Calculated properties

Q: What does rev-vdW-DF2 give for Ir_3 on single-layer MoS₂ (lowest form found, unreacted with the surface) (remark: the same calculation in r2SCAN+rVV10 missed its lab check; rests on an intact structure that is metastable against reacting with the surface)?
A: The binding energy per atom relative to isolated adatoms (positive = bound) is 0.99 eV, the single-atom removal energy, referenced to an isolated adatom on the surface is 1.70 eV, the energy per atom relative to the bulk metal is 3.27 eV and the Eb = (E_slab + n E_atom − E_cluster/slab)/n is 4.44 eV.

Task: estimate the BEEF-vdW on rev-vdW-DF2 geometries result for an ordered monolayer of the carboxylic acid C13H26O2 (R-COOH → RCOO* + ½ H2, R = dodecyl) on pristine W(110) (4.04 molecules per nm², 2 per cell) (remark: this kind of calculation missed its lab check; such changes were mostly too negative).
Answer: work function difference (coated minus uncoated) -1.97 eV

Task: estimate the optB88-vdW//rev-vdW-DF2 result for the elementary step CH₄* + * → CH₃* + H* on Mo(321) (remark: not checked against measurements).
Answer: reaction energy E_rxn, non-interacting separate adsorbates -0.86 eV

Q: What does HSE06 on r²SCAN geometries give for an In atom (bonded to 5 O; to 6 O without the defect; 2.19 Å from the defect) at an O vacancy (charge +2; the missing O was bonded to 2 In and 1 Zn; nearest metals Zn at 2.1 Å, In at 2.2 Å, In at 2.3 Å, In at 3.3 Å and Zn at 3.5 Å) in amorphous mixed oxide of indium, gallium and zinc in the atomic proportions 2:1:3 (remark: such values missed their lab check, which had only other elements; a learned potential made the glass; the sign means little, as η is near 1)?
A: The ¹¹⁵In quadrupolar coupling constant C_Q is -209 MHz.

Q: What does scalar-relativistic ωB97M-V give for an isolated pair of neutral Zn and Pb atoms (lowest electronic state found, head-on collision, by centre-of-mass energy) (remark: not checked against measurements)?
A: The r_min at 300 eV is 0.921 Å, the r_min at 1000 eV is 0.678 Å and the r_min at 3000 eV is 0.4996 Å.

Q: What does LC-ωPBE + transition-state theory with a kT/h prefactor give for a Ge dangling bond backed by two Si and one Ge near the interface of SiO₂ on relaxed Si₀.₅Ge₀.₅(001) (0.9 Å into the Si0.5Ge0.5 from interface 1, total charge 0, reaction: Ge• + HF → Ge-F + H) (remark: one path at one site in one model; the released atom ends up bonded, not free; the products have a lower arrangement; not checked against measurements)?
A: The log10(k_reverse [s⁻¹]) at 125 °C, incl. ZPE is -0.6 and the log10(k_reverse [s⁻¹]) at 400 °C, incl. ZPE is 5.2.

Q: What does DFT (PBEsol) give for anatase TiO2 with 1 Al for Ti and 1 interstitial Li in 8 formula units (lowest arrangement found, stress-free, space group P222, the ideal anatase cell's axes a ≤ b) (remark: the same calculation in r2SCAN+rVV10 missed its lab check)?
A: The a-axis soft-mode frequency is 190 cm-1, the wavenumber of the soft transverse optical phonon polarised along b is 190 cm-1, the soft-mode frequency along the c axis is 77 cm-1, the fraction of the a-axis ionic permittivity due to the soft mode is 0.12, the soft-mode fraction of the ionic dielectric tensor component ε_ion,bb is 0.12 and the ratio of the soft-mode dielectric strength to the ionic permittivity along c is 0.26.

Task: estimate the PBEsol ΔSCF on r²SCAN+rVV10 geometries result for an S atom (in SH; bonded to H, and to Si of the surface) of reacted H2S (split into SH (on Si) and H (on Ge)) on pristine Si₀.₅Ge₀.₅(100) with buckled dimers in a p(2×2) arrangement (coverage 0.82 per nm²) (remark: its lab check passed, but had no case like this; one random arrangement of the alloy; other products may be lower).
Answer: S 2p3/2 core-level binding energy (CLBE, from the surface's pre-adsorption vacuum level, aligned to one measured peak) 167.15 eV

Q: What does transition-state theory on optB88-vdW//r²SCAN+rVV10 give for the reaction MoO2Cl2 → MoO2Cl* + Cl* at a full inhibitor layer of acetic acid (bound by AcOH → C2H3O2* + ½ H2; 6.7 per nm²) on bare Cu(111) surface (1.48 nm² cell, gas at 10 Pa) (remark: not checked against measurements; from a constrained structure, not a true saddle; the inhibitors move aside, over an unknown barrier; the top may be a constrained point on the way into the layer; with estimated vibrations)?
A: The Ea(from adsorbed state, 400 °C) in the Arrhenius rate law is 0.63 eV, the log10 of the forward rate constant from the adsorbed state (s⁻¹) at 400 °C is 8.6, the log10 of the reverse rate constant in s⁻¹ at 400 °C is 7.1 and the log10 of the forward turnover frequency in s⁻¹ at 400 °C, neglecting the reverse reaction is -1.1.

Q: What does RPBE//r²SCAN+rVV10 give for the etch step F2(g) → F (on a further Si and a further Si) + F (on the site's own Si), with the surface's Si-Si parted (the first reaction of F2 near the Si-Si dimer bond of (*Si)2(*SiH)SiH) on Si(100)-(2×1) surface with every surface dimer terminated by one H per atom (1.18 nm² cell) (remark: not checked against measurements)?
A: The reaction energy relative to the separated reactants is -5.02 eV.

Task: estimate the PBE0-D3(BJ)/SMD//B3LYP-D4 result for the aqueous cleavage of the Ga-O bond of [Ga(OH)3-OSi(OH)3]⁻ (a cluster model of a silicate of Ga) by water (3 further explicit waters, in pure water, hydrolysis) (remark: this method missed its lab check; the metal has fewer neighbors than in many solids, so may react far more easily than its film; the metal may hold too few waters; ωB97M-V's barriers on metals are below measured ones; forms with a further bridge, which can be much lower, were left out).
Answer: free energy of activation ΔG_act (25 °C, max. rise from reactants or any prior minimum) 72.8 kJ/mol and per-bond log10 TST rate (rate in s⁻¹) in water alone at T = 25 °C 0.0

Task: estimate the HSE06 on r²SCAN geometries result for an ordered alloy with P on 1 of 4 As sites in GaAs (space group F-43m) (neutral Ga4As3P cell of symmetry P-43m, in tension along [111], other stresses relaxed) (remark: not checked against measurements; a rough estimate, from a coarse k-mesh; earlier instabilities weren't tested).
Answer: estimated ideal tensile strength σ_ideal at the r2SCAN peak-stress strain 13.8 GPa